Simulation summary

We ran r2SCAN meta-GGA on Ta2Ru3 (I4/mmm) (remark: the magnetic order is undecided) and found that its largest atomic moment is 0.26 μB, its magnetisation is 0.07 T, its size of the spin polarisation at Fermi level is 44 % and its lead of parallel spins over the best other order is 1 meV per magnetic atom.